Crystal  Symmetry  Case  Theory  Remark  Result
titanium tritelluride  #123  under biaxial strain of +1% in the (110) plane  SevenNet-l3i5 (machine-learned potential)  -  energy relative to the unstrained structure 1.989 meV atom⁻¹; mean in-plane stress σ∥ (positive = tensile) 1.129 GPa
Ir3Pt2Al5  #123  under biaxial strain of +2% in the (001) plane  OFR2  doubtful  energy relative to the unstrained structure 5.951 meV atom⁻¹
La3Mg4Lu  P4/mmm  +2.25% biaxial strain in the (001) plane, other dimensions held  MACE-MPA-0 (machine-learned potential)  -  energy relative to the unstrained structure 7.750 meV atom⁻¹; mean in-plane stress σ∥ (positive = tensile) 1.809 GPa
tetragonal perovskite strontium stannate  -  under biaxial strain of -1.5% in the (001) plane  PBEsol  -  energy relative to the unstrained structure 5.570 meV atom⁻¹; mean in-plane stress σ∥ (positive = tensile) -4.307 GPa
Ru2Co11NiZn2  #139  (001) in-plane biaxial strain of +2%, no out-of-plane cell relaxation  PBEsol  doubtful  energy relative to the unstrained structure 12.04 meV atom⁻¹
ordered ZnS0.5Se0.25Te0.25  #6  under biaxial strain of -0.8% in the (001) plane  Stillinger-Weber (force field)  -  energy relative to the unstrained structure 1.385 meV atom⁻¹; mean in-plane stress σ∥ (positive = tensile) -1.224 GPa
Sn2Ge2Si3  #160  under biaxial strain of +0.8% in the (0001) plane  PBEsol  -  energy relative to the unstrained structure 1.189 meV atom⁻¹; mean in-plane stress σ∥ (positive = tensile) 1.070 GPa
CdTl4P4Se  R3m  +1.2% uniaxial strain along [1-100]  r2SCAN  -  energy relative to the unstrained structure 0.778 meV atom⁻¹; uniaxial stress (+ tensile, − compressive) 0.802 GPa
Li2AgAsSeS3  #8  under biaxial strain of +2.4% in the (100) plane  MACE-MPA-0 (machine-learned potential)  -  energy relative to the unstrained structure 4.221 meV atom⁻¹; mean in-plane stress σ∥ (positive = tensile) 1.217 GPa
wurtzite-stannite Cu2HgGeS4  Pmn21  +1.5% biaxial strain in the (010) plane  r2SCAN  -  energy relative to the unstrained structure 3.362 meV atom⁻¹; mean in-plane stress σ∥ (positive = tensile) 1.907 GPa
Pb4HgTe5  #139  under biaxial strain of +1% in the (001) plane  PET-MAD-S 1.6 (machine-learned potential)  -  energy relative to the unstrained structure 2.072 meV atom⁻¹; mean in-plane stress σ∥ (positive = tensile) 0.946 GPa
ordered Zn0.2Hg0.8Se0.4Te0.6  #119  under biaxial strain of -0.5% in the (001) plane  MACE-MPA-0 (machine-learned potential)  -  energy relative to the unstrained structure 0.205 meV atom⁻¹; mean in-plane stress σ∥ (positive = tensile) -0.199 GPa
TaWMo3  #8  under biaxial strain of -1.2% in the (001) plane  EAM (force field)  -  energy relative to the unstrained structure 6.452 meV atom⁻¹; mean in-plane stress σ∥ (positive = tensile) -5.382 GPa
In3S4  Fd-3m  +2% biaxial strain in the (001) plane  PBEsol  doubtful  energy relative to the unstrained structure 2.722 meV atom⁻¹
Mg2GeSe4  #227  under biaxial strain of +0.75% in the (001) plane  PET-OMat-S (machine-learned potential)  -  energy relative to the unstrained structure 0.678 meV atom⁻¹; mean in-plane stress σ∥ (positive = tensile) 0.579 GPa
Pb4Sn3Se2Te5  R3m  -1.5% biaxial strain in the (0001) plane  PBEsol  -  energy relative to the unstrained structure 3.070 meV atom⁻¹; mean in-plane stress σ∥ (positive = tensile) -1.061 GPa